A neutral O vacancy in CoMg₃O₄ (space group Pm3̄m) was studied in r2SCAN+U, where its total magnetic moment change ΔM upon vacancy formation equals 0.00 μB.
A neutral In vacancy in In₅CuSe₄S₄ (space group F4̄3m) was studied in r2SCAN+rVV10, where its total magnetic moment change ΔM upon vacancy formation equals 2.92 μB.
Within r2SCAN+rVV10, a neutral Te vacancy in K16Hg5Te8 (space group P4/mmm) is found to have a total magnetic moment change ΔM upon vacancy formation of 1.99 μB.
Within r²SCAN, a neutral Ga vacancy in α-LiGaO2 (space group R-3m) is found to have a total magnetic moment change ΔM upon vacancy formation of 3 μB.